Calculated properties

r2SCAN+rVV10 gives Na₅Cu₃Au₂O₁₀ (space group P1̄, no. 2) a G-modulus of 35 GPa and a tensile modulus of 91 GPa. r2SCAN predicts that KMgP (space group P6₃/mmc, no. 194) (spin polarisation off) has a K_0 of 31 GPa.